DFT results

* Al2WCN2 [R3m]: r2SCAN, from the optical spectrum plasma energy of the free electrons 3.19 eV
* I2 La1 Se4 Sr2 Y2 [P3m1]: r2SCAN+rVV10, from the optical spectrum plasma energy of the free electrons 2.92 eV